r²SCAN run on Ba5Ge2Bi (I4/mcm, No. 140) finished: electric field gradient V_zz at Ge = 13.3 ×10²¹ V/m², η_Q(Ge) = 0.10, magnitude of the Ge quadrupole coupling constant = 62.9 MHz, highest Ge NQR frequency = 10.5 MHz, electric field gradient V_zz at Bi = 15.9 ×10²¹ V/m², η_Q(Bi) = 0.00
r²SCAN+rVV10 run on C12H16CoN2O6 (C2/c, No. 15) finished: mean Bader basin volume V_Bader of N = 13.0 Å³, mean Bader basin volume V_Bader of H = 4.9 Å³, mean Bader basin volume V_Bader of Co = 9.1 Å³, mean Bader basin volume V_Bader of C = 10.1 Å³, mean Bader basin volume V_Bader of O = 16.1 Å³
r²SCAN run on SrCrZr2N4 (Cmcm) finished: per-atom electron population of the occupied Cr(3d) states = 4.5, DOS-weighted average of E − E_F over occupied Cr 3d states = -3.69 eV, per-atom electron population of the occupied Zr(4d) states = 2.3, DOS-weighted average of E − E_F over occupied Zr 4d states = -4.01 eV, per-atom electron population of the occupied N(2p) states = 4.2, DOS-weighted average of E − E_F over occupied N 2p states = -4.62 eV
r²SCAN run on HfPd2Ag (P4/mmm, No. 123) finished: B_0 = 158 GPa